Relaxed structures from a DFT study of interstitial H near the interface of HfO2 on In-terminated InP(001)

They can include metastable forms and reference structures, such as a clean host or a free molecule. Learned potentials proposed many of the starting structures, and made any amorphous part.

A periodic cell (H3Hf40In48O91P40, charge -1), relaxed in r2SCAN:
222
Lattice="11.8136 0 0 0 11.8136 0 -0.8021 0.7051 27.9106" pbc="T T T"
O 1.312 1.609 0.224
In 9.113 5.552 0.196
In 5.259 9.227 0.219
In 11.573 8.875 0.256
In 8.68 11.576 0.304
In 11.499 3.088 0.812
H 9.961 10.379 0.886
In 2.716 0.12 1.136
P 7.125 4.468 1.508
P 3.98 7.526 1.639
P 1.314 4.799 1.676
P 10.037 7.414 1.672
P 6.895 10.442 1.789
P 9.866 1.557 1.94
P 4.309 1.89 1.854
P 1.044 10.34 1.987
In 5.613 6.028 2.983
In 8.473 8.943 3.102
In 2.629 3.287 3.238
In 11.548 6.03 3.234
In 5.604 0.177 3.311
In 8.449 3.119 3.288
In 2.636 8.899 3.335
In 11.398 0.137 3.352
P 7.025 7.46 4.619
P 1.188 1.657 4.674
P 9.989 4.594 4.714
P 4.182 4.679 4.688
P 9.926 10.386 4.705
P 4.086 10.485 4.746
P 7.046 1.635 4.813
P 1.124 7.497 4.804
In 5.598 8.968 6.147
In 2.599 0.167 6.196
In 11.481 3.088 6.159
In 5.554 3.15 6.204
In 2.67 6.064 6.217
In 8.499 6.052 6.177
In 11.448 9.009 6.213
In 8.542 11.916 6.203
P 1.14 4.585 7.639
P 10.033 1.585 7.673
P 4.075 1.665 7.663
P 7.037 4.592 7.71
P 9.979 7.52 7.67
P 4.114 7.554 7.705
P 7.071 10.43 7.663
P 1.117 10.503 7.684
In 5.588 11.966 9.049
In 2.598 3.144 9.137
In 8.542 3.077 9.121
In 11.488 6.068 9.126
In 5.563 6.069 9.203
In 2.594 9.022 9.157
In 8.549 8.984 9.182
In 11.481 11.947 9.22
P 7.057 1.575 10.577
P 1.143 1.69 10.64
P 10.019 4.57 10.576
P 1.108 7.551 10.649
P 4.116 10.539 10.55
P 4.003 4.638 10.673
P 7.077 7.521 10.67
P 10.058 10.393 10.706
In 5.519 3.063 11.97
In 5.579 9.078 12.03
In 2.675 12.03 12.024
In -0.263 3.242 12.122
In 8.572 5.994 12.111
In 8.521 11.882 12.067
In 2.506 6.115 12.226
In -0.341 8.895 12.311
P 9.991 1.673 13.413
P 6.981 4.499 13.438
P 4.095 7.701 13.546
P 1.314 10.521 13.508
P 4.145 1.636 13.608
P 7.016 10.485 13.597
P 9.98 7.319 13.741
P 0.942 4.761 13.781
In 11.363 11.867 14.682
In 8.321 2.891 14.847
In 2.823 3.435 14.766
In 5.622 6.125 14.79
In 8.407 8.885 15
In 2.976 9.384 15.1
In 5.76 12.116 15.11
O 10.183 10.192 15.165
O 3.991 5.07 15.601
In 11.023 6.012 15.789
O 7.24 1.488 15.937
O 9.495 4.315 15.871
O 7.091 7.17 15.877
O 4.473 10.619 16.045
H 2.115 8.923 16.511
O -0.39 7.952 16.728
O -0.179 11.835 16.742
O 2.52 3.092 16.819
Hf 10.726 9.875 17.049
O 0.975 5.668 17.128
O 8.626 9.049 17.15
Hf 3.158 5.136 17.452
O 5.078 1.17 17.59
O 7.006 3.628 17.698
Hf 8.938 4.092 17.777
O 3.018 7.141 17.85
O 6.832 11.253 17.792
O 9.115 2.051 17.905
O -0.054 2.848 17.934
O 10.268 5.764 17.893
Hf 7.19 7.407 17.865
Hf 4.852 10.869 17.983
Hf 7.115 1.529 18.17
Hf 3.412 2.029 18.249
Hf 0.996 7.568 18.224
O 5.828 8.816 18.262
O 0.609 9.563 18.332
O 9.766 11.143 18.315
Hf 10.941 1.097 18.369
O 4.413 3.868 18.361
O 5.468 6.319 18.36
O 2.947 11.799 18.421
Hf 0.084 4.569 18.796
O 7.854 5.613 18.923
Hf 8.118 10.179 19.029
O 2.056 4.874 19.21
Hf 4.257 7.687 19.441
O 8.504 7.985 19.39
Hf 6.002 4.58 19.455
O 3.995 9.791 19.544
O 9.935 4.173 19.595
O 0.474 11.917 19.588
Hf 1.89 10.45 19.68
O 6.309 2.602 19.856
O -0.205 6.864 19.859
O 7.734 12.287 19.913
Hf 9.532 6.342 19.997
O 2.153 8.193 19.951
O 3.083 2.495 20.155
O 10.411 1.514 20.486
O 4.155 5.652 20.514
O 6.803 9.818 20.607
O 9.501 10.125 20.594
O 5.007 12.133 20.652
O 0.322 4.075 20.778
Hf 2.324 4.328 21.178
Hf 10.964 11.484 21.22
O 0.551 9.91 21.323
Hf 6.775 1.416 21.431
O 4.854 8.031 21.401
Hf 10.242 3.303 21.469
O 6.502 5.041 21.476
Hf 5.002 10.255 21.474
O 2.851 11.098 21.5
O 9.323 5.258 21.718
Hf 0.994 7.811 21.727
Hf 3.387 1.276 21.763
O 8.25 2.777 22.032
Hf 8.202 9.922 22.123
O 1.995 2.705 22.32
Hf 5.015 6.167 22.349
O 1.818 5.997 22.372
O 5.011 2.111 22.533
O 8.188 8.009 22.524
O 6.683 11.389 22.578
O 0.451 12.291 22.569
O 9.694 11.224 22.788
O -0.468 7.738 22.941
O 2.295 8.775 22.982
O 3.918 4.556 23.068
O -0.601 3.395 23.229
Hf 7.872 4.674 23.153
Hf 1.62 10.708 23.255
O 4.652 10.21 23.458
O 2.733 0.772 23.752
Hf 0.762 2.08 23.905
O 6.518 6.098 23.856
O 4.021 6.831 24.146
O 6.543 3.351 24.279
O 9.095 5.996 24.317
O 8.041 9.889 24.276
O -0.074 10.048 24.273
Hf 4.604 3.045 24.411
Hf 2.21 5.704 24.43
Hf 8.036 7.789 24.513
O 8.97 3.507 24.572
O 10.907 0.922 24.715
O 2.167 3.621 24.691
Hf 6.292 10.965 24.706
O 0.172 5.936 24.822
O 6.008 8.472 24.817
Hf 3.738 8.85 24.8
Hf 9.872 10.863 24.764
O 8.042 12.249 24.823
Hf -0.131 8.086 24.92
O 5.232 0.945 24.954
O 2.42 10.396 25.113
Hf 10.418 4.717 25.217
O 1.951 7.64 25.307
O 9.786 8.602 25.393
Hf 7.799 2.208 25.54
Hf 5.489 6.578 25.732
Hf 3.39 12.106 25.777
O 1.437 1.247 25.916
O -0.102 3.246 25.871
O 4.95 4.636 25.942
O 4.76 10.432 26.074
O 3.696 2.407 26.396
O 7.35 6.856 26.404
Hf -0.624 1.206 26.629
Hf 1.828 3.288 26.682
O 2.205 5.255 26.69
O 4.18 7.811 26.677
O 10.599 11.093 26.72
H 7.227 11.171 26.793
O 9.349 1.89 26.885
O 0.152 8.252 27.082
O 6.711 2.237 27.238
O 9.788 5.024 27.161
In 1.944 7.197 27.515
O 3.127 11.584 27.742
In 5.138 3.443 27.793

A periodic cell (H3Hf40In48O91P40, charge -1), relaxed in r2SCAN:
222
Lattice="11.8136 0 0 0 11.8136 0 -0.8021 0.7051 27.9106" pbc="T T T"
O 1.3 1.66 0.175
In 11.549 8.815 0.239
In 5.269 9.262 0.306
In 9.332 5.197 0.489
In 8.642 0.152 0.604
In 11.383 3.208 0.699
In 2.661 0.123 1.133
P 6.911 4.582 1.558
P 3.902 7.571 1.612
P 9.853 7.578 1.642
P 1.252 4.825 1.741
P 6.861 10.569 1.845
P 4.223 1.903 1.859
P 0.953 10.368 1.963
P 9.961 1.644 2.122
In 5.429 6.04 3.041
In 11.42 6.163 3.169
In 8.423 9.051 3.181
In 8.317 3.212 3.255
In 2.6 3.326 3.266
In 2.556 8.938 3.327
In 5.497 0.232 3.369
In 11.405 0.111 3.48
P 6.931 7.511 4.609
P 1.156 1.708 4.721
P 9.913 4.665 4.673
P 6.984 1.689 4.83
P 4.077 4.71 4.789
P 1.044 7.542 4.805
P 9.872 10.435 4.819
P 3.996 10.512 4.771
In 11.397 3.158 6.139
In 2.55 0.209 6.243
In 5.505 3.191 6.245
In 8.429 6.108 6.158
In 5.53 9 6.162
In 8.474 0.181 6.251
In 2.557 6.11 6.257
In 11.406 9.03 6.27
P 4.033 1.699 7.702
P 9.984 1.653 7.695
P 1.051 4.616 7.669
P 6.995 4.644 7.726
P 9.915 7.538 7.693
P 4.045 7.589 7.723
P 1.07 10.541 7.723
P 7.008 10.467 7.677
In 8.492 3.131 9.14
In 2.538 3.181 9.147
In 5.541 11.995 9.078
In 5.506 6.107 9.211
In 11.417 6.096 9.157
In 8.493 9.02 9.187
In 2.55 9.058 9.185
In 11.426 11.995 9.232
P 7.02 1.607 10.592
P 9.97 4.597 10.615
P 4.077 10.564 10.577
P 1.101 1.722 10.661
P 3.955 4.666 10.686
P 1.062 7.575 10.664
P 7.03 7.55 10.681
P 10.014 10.422 10.71
In 5.477 3.09 11.974
In 5.543 9.102 12.046
In 2.635 12.055 12.034
In -0.306 3.266 12.141
In 8.525 6.03 12.124
In 8.487 11.91 12.072
In 2.466 6.145 12.237
In 11.431 8.923 12.314
P 9.965 1.683 13.428
P 6.947 4.518 13.444
P 1.288 10.534 13.515
P 4.116 1.65 13.615
P 4.062 7.719 13.56
P 6.994 10.502 13.604
P 9.956 7.336 13.747
P 0.913 4.778 13.798
In 11.347 11.883 14.69
In 8.293 2.913 14.841
In 2.795 3.444 14.765
In 5.6 6.148 14.791
In 8.391 8.902 14.998
In 2.949 9.401 15.11
In 5.739 12.131 15.106
O 10.177 10.199 15.17
O 3.979 5.071 15.593
In 11.031 6.011 15.775
O 7.231 1.492 15.932
O 9.493 4.319 15.865
O 7.083 7.179 15.875
O 4.469 10.619 16.049
H 2.123 8.958 16.547
O -0.366 7.944 16.721
O -0.151 11.817 16.748
O 2.522 3.089 16.822
Hf 10.742 9.863 17.039
O 0.989 5.657 17.13
O 8.634 9.035 17.148
Hf 3.17 5.126 17.447
O 5.084 1.158 17.586
O 7.02 3.624 17.689
Hf 8.953 4.086 17.77
O 3.03 7.135 17.843
O 6.842 11.241 17.779
O 9.132 2.044 17.898
O -0.032 2.826 17.939
O 10.282 5.758 17.89
Hf 7.212 7.395 17.861
Hf 4.861 10.86 17.979
Hf 7.128 1.523 18.145
Hf 3.418 2.018 18.244
Hf 1.007 7.551 18.228
O 5.482 6.302 18.34
O 5.852 8.802 18.272
O 9.767 11.137 18.285
Hf 10.955 1.077 18.368
O 4.424 3.853 18.353
O 0.613 9.543 18.351
O 2.962 11.784 18.435
Hf 0.104 4.556 18.785
O 7.869 5.603 18.93
Hf 8.132 10.172 19.007
O 2.075 4.877 19.213
Hf 6.011 4.57 19.448
Hf 4.277 7.667 19.425
O 8.53 7.979 19.386
O 4.012 9.77 19.543
O 9.96 4.157 19.583
O 0.492 11.895 19.596
Hf 1.903 10.423 19.686
O 6.31 2.59 19.835
O -0.19 6.838 19.862
O 7.747 12.277 19.895
Hf 9.547 6.33 20.005
O 2.172 8.171 19.959
O 3.101 2.472 20.152
O 10.431 1.482 20.478
O 4.205 5.626 20.506
O 6.824 9.829 20.607
O 9.54 10.145 20.576
O 5.023 12.108 20.656
O 0.348 4.053 20.767
Hf 2.344 4.318 21.172
Hf 11.01 11.47 21.241
O 0.592 9.888 21.338
Hf 6.779 1.407 21.398
Hf 10.263 3.269 21.438
O 4.883 8.01 21.383
O 6.533 5.013 21.483
Hf 5.008 10.213 21.462
O 2.894 11.054 21.523
O 9.347 5.211 21.713
Hf 1.02 7.773 21.74
Hf 3.416 1.256 21.762
O 8.262 2.736 22.007
Hf 8.245 9.953 22.091
O 2.047 2.699 22.328
Hf 5.061 6.146 22.341
O 1.915 5.987 22.363
O 8.274 8.01 22.427
O 5.031 2.109 22.53
O 6.705 11.403 22.597
O 0.502 12.253 22.589
O 9.71 11.259 22.803
O -0.469 7.729 22.922
O 3.997 4.569 23.101
O 2.261 8.712 23.065
O -0.536 3.335 23.168
Hf 7.897 4.6 23.159
Hf 1.674 10.675 23.277
O 4.691 10.08 23.459
O 2.773 0.746 23.76
Hf 0.843 2.039 23.916
O 6.597 6.098 23.868
O 4.123 6.86 24.169
O 8.1 9.876 24.203
O 6.586 3.308 24.341
O 9.131 5.939 24.263
O -0.013 10.026 24.298
Hf 4.633 3.004 24.43
Hf 8.152 7.753 24.375
O 9.016 3.424 24.512
Hf 2.338 5.675 24.474
Hf 6.296 10.885 24.63
O 10.912 0.874 24.721
O 2.324 3.58 24.694
O 0.331 5.928 24.669
Hf 9.926 10.814 24.787
O 5.248 0.89 24.931
Hf -0.037 8.049 24.904
O 6.199 8.466 24.895
Hf 3.758 8.813 24.923
Hf 10.592 4.635 24.967
O 2.487 10.379 25.147
O 7.989 12.08 25.192
O 9.847 8.584 25.318
O 2.037 7.605 25.44
Hf 7.877 2.183 25.602
O 0.052 3.124 25.675
Hf 5.563 6.562 25.728
Hf 3.441 12.089 25.821
O 1.499 1.167 25.948
O 4.973 4.651 25.938
O 4.869 10.423 26.129
O 3.766 2.38 26.429
Hf -0.603 1.216 26.627
O 7.504 6.904 26.579
Hf 1.868 3.232 26.683
O 2.207 5.202 26.705
O 4.365 7.792 26.689
O 10.291 5.009 26.833
O 10.622 11.091 26.758
O 9.447 2.068 26.923
H 7.437 7.77 27.011
O 0.094 8.197 27.062
O 6.74 2.305 27.278
In 1.725 7.024 27.687
In 5.114 3.509 27.847
H 8.448 11.2 27.795
O 3.152 11.591 27.779

A periodic cell (H3Hf40In48O91P40, net moment 1 μB), relaxed in r2SCAN:
222
Lattice="11.8136 0 0 0 11.8136 0 -0.8021 0.7051 27.9106" pbc="T T T"
O 1.333 1.646 0.203
In 9.2 5.549 0.211
In 11.672 8.843 0.224
In 5.275 9.264 0.238
In 8.667 0.171 0.545
In 11.413 3.243 0.743
In 2.701 0.149 1.12
H 10.014 4.498 1.527
P 7.019 4.564 1.481
P 3.977 7.584 1.642
P 9.985 7.592 1.617
P 1.348 4.849 1.656
P 6.892 10.558 1.797
P 4.282 1.91 1.871
P 1.031 10.368 1.985
P 9.998 1.61 2.102
In 5.553 6.055 2.997
In 11.498 6.111 3.128
In 8.45 9.031 3.122
In 8.403 3.229 3.223
In 2.614 3.336 3.226
In 2.621 8.936 3.345
In 5.566 0.238 3.351
In 11.463 0.111 3.469
P 7.005 7.505 4.599
P 1.208 1.708 4.709
P 4.154 4.708 4.712
P 9.979 4.663 4.667
P 7.057 1.698 4.796
P 1.097 7.517 4.78
P 9.913 10.41 4.764
P 4.067 10.519 4.763
In 11.45 3.154 6.141
In 2.603 0.213 6.234
In 8.529 0.168 6.219
In 5.553 3.19 6.209
In 2.637 6.105 6.22
In 8.49 6.098 6.16
In 5.589 9.001 6.155
In 11.449 9.014 6.236
P 1.123 4.617 7.64
P 10.034 1.636 7.672
P 4.089 1.702 7.679
P 7.04 4.634 7.702
P 9.97 7.537 7.679
P 4.103 7.582 7.701
P 1.113 10.53 7.686
P 7.067 10.467 7.66
In 8.535 3.117 9.127
In 2.589 3.18 9.141
In 11.476 6.092 9.146
In 5.589 11.993 9.07
In 5.554 6.101 9.204
In 8.539 9.016 9.186
In 2.59 9.052 9.168
In 11.472 11.982 9.221
P 7.063 1.604 10.581
P 1.143 1.714 10.635
P 10.014 4.592 10.587
P 4.114 10.56 10.555
P 4.001 4.665 10.671
P 7.072 7.548 10.667
P 1.105 7.578 10.65
P 10.056 10.42 10.7
In 5.516 3.087 11.975
In 5.573 9.098 12.042
In 2.668 12.05 12.03
In -0.269 3.258 12.128
In 8.564 6.022 12.119
In 8.521 11.905 12.077
In 2.503 6.141 12.233
In -0.345 8.922 12.32
P 9.995 1.688 13.418
P 6.978 4.522 13.439
P 1.309 10.543 13.51
P 4.144 1.652 13.601
P 4.091 7.718 13.55
P 7.015 10.504 13.595
P 9.982 7.34 13.738
P 0.94 4.779 13.773
In 11.358 11.882 14.7
In 8.318 2.91 14.844
In 2.819 3.448 14.76
In 5.619 6.142 14.802
In 8.4 8.903 15.007
In 2.964 9.395 15.105
In 5.749 12.13 15.118
O 10.18 10.202 15.168
O 3.984 5.081 15.589
In 11.021 6.022 15.793
O 7.243 1.496 15.923
O 9.502 4.328 15.866
O 7.094 7.191 15.872
O 4.47 10.622 16.04
H 2.102 8.95 16.518
O -0.389 7.956 16.724
O 2.513 3.099 16.807
O -0.178 11.833 16.755
O 0.971 5.668 17.123
Hf 10.722 9.877 17.053
O 8.623 9.053 17.153
Hf 3.153 5.141 17.443
O 5.071 1.172 17.564
O 7.007 3.638 17.674
Hf 8.937 4.1 17.771
O 3.011 7.148 17.839
O 6.826 11.256 17.781
O 9.117 2.058 17.899
O -0.036 2.833 17.945
O 10.269 5.771 17.895
Hf 7.199 7.418 17.865
Hf 4.846 10.874 17.977
Hf 7.114 1.536 18.145
Hf 3.407 2.034 18.236
Hf 0.99 7.567 18.227
O 4.41 3.87 18.343
O 5.469 6.322 18.33
O 5.838 8.823 18.276
O 0.598 9.561 18.341
O 9.761 11.142 18.316
Hf 10.936 1.094 18.384
O 2.943 11.803 18.423
Hf 0.087 4.563 18.789
O 7.854 5.62 18.918
Hf 8.112 10.195 19.035
O 2.058 4.881 19.205
Hf 5.996 4.588 19.437
Hf 4.258 7.679 19.425
O 8.51 7.996 19.396
O 3.99 9.789 19.537
O 9.939 4.166 19.584
O 0.465 11.914 19.61
Hf 1.88 10.452 19.682
O 6.299 2.606 19.824
O -0.204 6.864 19.862
O 2.152 8.195 19.948
O 7.731 12.291 19.888
Hf 9.534 6.344 19.994
O 3.09 2.495 20.146
O 10.406 1.503 20.498
O 4.174 5.655 20.489
O 6.809 9.835 20.628
O 9.502 10.15 20.611
O 5.009 12.124 20.64
O 0.325 4.071 20.771
Hf 2.328 4.323 21.169
O 0.557 9.911 21.339
Hf 10.968 11.485 21.255
Hf 6.769 1.428 21.398
O 4.859 8.028 21.383
Hf 4.986 10.239 21.439
Hf 10.245 3.301 21.455
O 6.506 5.028 21.464
O 2.85 11.098 21.5
O 9.322 5.244 21.703
Hf 1.004 7.808 21.724
Hf 3.39 1.275 21.754
O 8.243 2.765 22.008
Hf 8.216 9.924 22.137
O 1.995 2.697 22.312
Hf 5.029 6.163 22.334
O 1.842 6 22.355
O 5.015 2.117 22.516
O 8.205 8.01 22.522
O 6.717 11.433 22.596
O 0.45 12.278 22.609
O 9.692 11.227 22.842
O -0.466 7.755 22.934
O 3.93 4.557 23.044
O 2.301 8.768 22.992
Hf 7.867 4.652 23.14
O -0.581 3.393 23.21
Hf 1.641 10.702 23.272
O 4.654 10.19 23.428
O 2.743 0.768 23.751
O 6.53 6.086 23.849
Hf 0.782 2.075 23.915
O 4.051 6.828 24.133
O 6.557 3.321 24.31
O 9.11 5.98 24.261
O 8.045 9.882 24.288
O -0.04 10.047 24.322
Hf 4.607 3.029 24.404
Hf 2.261 5.687 24.414
O 8.98 3.464 24.513
Hf 8.069 7.768 24.508
Hf 6.264 10.945 24.617
O 10.863 0.92 24.743
O 2.237 3.6 24.68
O 0.232 5.929 24.756
O 6.022 8.466 24.811
Hf 3.761 8.822 24.804
Hf 9.896 10.835 24.819
O 5.216 0.946 24.93
Hf -0.093 8.061 24.908
Hf 10.474 4.688 25.083
O 2.481 10.386 25.125
O 7.964 12.125 25.179
O 1.989 7.629 25.306
O 9.819 8.602 25.394
Hf 7.832 2.22 25.581
Hf 5.53 6.571 25.734
O -0.038 3.223 25.786
Hf 3.403 12.112 25.788
O 1.447 1.224 25.914
O 4.944 4.642 25.916
O 4.861 10.467 26.104
O 3.715 2.403 26.423
O 7.394 6.825 26.401
Hf -0.627 1.258 26.644
Hf 1.841 3.285 26.675
O 2.231 5.245 26.681
O 4.209 7.807 26.677
O 10.628 11.13 26.791
O 9.403 2.09 26.929
O 9.898 5.082 26.97
O 0.203 8.223 27.069
O 6.722 2.32 27.279
In 1.996 7.177 27.516
In 5.089 3.517 27.8
H 8.417 11.194 27.751
O 3.132 11.589 27.751

A periodic cell (H3Hf40In48O91P40, net moment 1 μB), relaxed in r2SCAN:
222
Lattice="11.8136 0 0 0 11.8136 0 -0.8021 0.7051 27.9106" pbc="T T T"
In 9.248 5.436 0.136
O 1.256 1.677 0.219
In 11.702 8.763 0.265
In 5.357 9.323 0.268
In 8.689 0.628 0.66
In 11.623 3.331 0.777
In 2.71 0.167 1.11
P 7.083 4.593 1.486
P 10.008 7.5 1.631
P 4.053 7.634 1.623
P 7.174 10.626 1.627
P 1.441 4.965 1.733
P 4.289 1.943 1.827
P 1.038 10.393 1.954
P 10.153 1.864 2.212
In 5.624 6.108 3.006
In 8.604 9.064 3.125
In 5.716 0.274 3.223
In 11.564 6.179 3.207
In 2.702 3.389 3.269
In 8.418 3.351 3.321
In 2.684 8.992 3.323
In 11.537 0.162 3.485
P 7.072 7.591 4.578
P 1.278 1.761 4.715
P 10.037 4.741 4.723
P 4.223 4.774 4.738
P 4.184 10.588 4.67
P 7.093 1.734 4.786
P 1.17 7.603 4.8
P 9.979 10.489 4.782
In 5.638 9.056 6.137
In 2.707 0.249 6.196
In 8.566 0.219 6.234
In 5.598 3.227 6.219
In 11.503 3.184 6.161
In 2.682 6.148 6.236
In 8.534 6.189 6.179
In 11.513 9.085 6.258
P 4.136 1.742 7.687
P 10.071 1.68 7.683
P 1.158 4.665 7.651
P 7.088 4.685 7.695
P 4.148 7.641 7.694
P 10.02 7.609 7.694
P 7.099 10.513 7.663
P 1.194 10.596 7.679
In 2.618 3.209 9.138
In 8.569 3.161 9.128
In 5.621 12.023 9.079
In 5.586 6.136 9.191
In 11.502 6.128 9.15
In 2.63 9.088 9.168
In 8.568 9.062 9.192
In 11.52 12.016 9.212
P 7.096 1.639 10.582
P 1.167 1.752 10.644
P 10.038 4.628 10.599
P 4.141 10.594 10.568
P 4.029 4.699 10.664
P 1.133 7.614 10.652
P 7.098 7.579 10.666
P 10.092 10.459 10.701
In 5.532 3.109 11.961
In 5.589 9.112 12.037
In 2.679 12.072 12.029
In -0.255 3.281 12.134
In 8.57 6.04 12.117
In 8.549 11.932 12.071
In 2.518 6.159 12.221
In -0.334 8.937 12.314
P 10.013 1.704 13.44
P 6.985 4.535 13.445
P 4.102 7.732 13.55
P 1.315 10.564 13.514
P 4.162 1.669 13.595
P 7.04 10.512 13.589
P 9.987 7.348 13.745
P 0.955 4.803 13.781
In 2.823 3.449 14.746
In 11.362 11.882 14.716
In 8.307 2.904 14.841
In 5.605 6.14 14.798
In 8.397 8.893 15.001
In 2.954 9.395 15.097
In 5.751 12.115 15.088
O 10.181 10.199 15.18
O 3.978 5.081 15.612
In 11.007 6.005 15.786
O 7.22 1.496 15.933
O 9.491 4.318 15.886
O 7.085 7.173 15.883
O 4.458 10.632 16.036
H 2.115 8.939 16.525
O -0.408 7.933 16.74
O 2.496 3.08 16.798
O -0.187 11.816 16.779
O 0.937 5.636 17.145
Hf 10.705 9.857 17.058
O 8.607 9.041 17.158
Hf 3.113 5.109 17.443
O 5.042 1.158 17.603
O 6.976 3.62 17.69
Hf 8.907 4.088 17.78
O 6.802 11.238 17.778
O 9.101 2.046 17.913
O 10.244 5.756 17.93
O 2.975 7.116 17.855
Hf 7.175 7.397 17.868
O -0.026 2.795 17.984
Hf 4.82 10.86 17.973
Hf 7.092 1.517 18.141
Hf 3.366 2.01 18.24
Hf 0.957 7.538 18.245
O 5.449 6.303 18.348
O 5.81 8.804 18.27
O 9.734 11.126 18.316
Hf 10.916 1.066 18.398
O 4.372 3.845 18.358
O 0.576 9.535 18.357
O 2.911 11.777 18.437
Hf 0.055 4.535 18.807
O 7.826 5.596 18.937
Hf 8.087 10.174 19.021
O 2.023 4.848 19.226
Hf 5.965 4.554 19.438
Hf 4.233 7.656 19.422
O 8.489 7.973 19.397
O 3.967 9.765 19.544
O 9.909 4.124 19.591
O 0.439 11.882 19.639
Hf 1.855 10.42 19.694
O 6.28 2.574 19.838
O -0.232 6.847 19.897
O 7.702 12.256 19.891
Hf 9.496 6.321 20.014
O 2.128 8.17 19.965
O 3.057 2.464 20.161
O 10.372 1.46 20.519
O 4.139 5.626 20.494
O 6.787 9.8 20.625
O 9.488 10.123 20.603
O 4.976 12.086 20.656
O 0.282 4.046 20.8
Hf 2.288 4.282 21.182
Hf 10.942 11.444 21.274
Hf 6.729 1.371 21.392
O 4.844 7.995 21.385
O 0.525 9.871 21.362
Hf 4.963 10.202 21.446
Hf 10.208 3.258 21.451
O 6.467 4.968 21.474
O 2.814 11.06 21.525
O 9.272 5.18 21.71
Hf 0.963 7.769 21.726
Hf 3.339 1.233 21.758
O 8.209 2.701 22.042
Hf 8.206 9.861 22.117
O 1.933 2.646 22.323
Hf 4.995 6.127 22.32
O 1.808 5.965 22.367
O 4.963 2.059 22.528
O 8.226 7.934 22.474
O 6.698 11.368 22.611
O 0.421 12.224 22.65
O 9.668 11.169 22.863
O 3.872 4.517 23.043
O -0.497 7.703 22.95
O 2.264 8.728 23.011
Hf 7.82 4.571 23.143
O -0.655 3.323 23.243
Hf 1.613 10.65 23.302
O 4.599 10.161 23.433
O 2.728 0.763 23.796
O 6.519 6.061 23.828
Hf 0.741 2.01 23.946
O 4.034 6.799 24.104
O 8.045 9.784 24.249
O 6.471 3.293 24.277
O 9.087 5.875 24.259
Hf 4.523 2.978 24.383
Hf 2.246 5.639 24.412
O -0.062 9.981 24.366
Hf 8.07 7.68 24.462
O 8.886 3.357 24.607
Hf 6.256 10.815 24.619
O 2.17 3.55 24.68
O 10.837 0.822 24.801
O 0.209 5.848 24.754
O 6.006 8.456 24.787
Hf 3.72 8.778 24.805
Hf 9.86 10.736 24.843
Hf -0.111 7.98 24.922
O 5.281 0.91 24.982
Hf 10.459 4.573 25.037
O 2.455 10.351 25.151
O 1.972 7.558 25.301
O 7.92 11.969 25.269
O 9.797 8.502 25.394
Hf 7.649 2.096 25.525
Hf 5.517 6.543 25.701
O -0.091 3.1 25.779
Hf 3.417 12.071 25.805
O 4.859 4.641 25.876
O 1.416 1.131 26.005
O 4.827 10.41 26.105
O 3.686 2.372 26.379
O 7.382 6.796 26.369
O 4.183 7.732 26.646
Hf -0.697 1.17 26.691
Hf 1.808 3.223 26.671
O 2.183 5.179 26.721
O 10.441 11.057 26.869
O 9.238 1.854 26.967
O 9.994 4.968 26.971
H 7.451 9.219 27.006
O 0.234 8.192 27.069
H 7.587 9.916 27.239
O 6.662 2.458 27.257
In 2.037 7.15 27.527
In 5.005 3.62 27.789
O 3.206 11.626 27.788
